PBE0-D3(BJ) run on gaseous [CdBr2]2 finished: d_min(Cd-Br), central atom to ligand = 2.421 Å, longest Cd–Br coordination distance at the Cd center = 2.617 Å, intrinsic atomic orbital (IAO) charge of the central Cd atom = 1.30 e, QTAIM charge on the central Cd = 1.00 e, spacing between the two central atoms = 3.603 Å
transition-state theory on rev-vdW-DF2//r2SCAN+rVV10 run on OH-terminated α-cristobalite SiO2(101), 4.9 single SiOH/nm², reaction O-H* + TaCl5 → O-TaCl4* + HCl (first ligand exchange), 1.63 nm² supercell (remark: r2SCAN+rVV10 missed its lab check on barriers; the products lie above the transition state) finished: common logarithm of the rate constant in s⁻¹ for the adsorbed reactant to cross the barrier at 400 °C = 9.2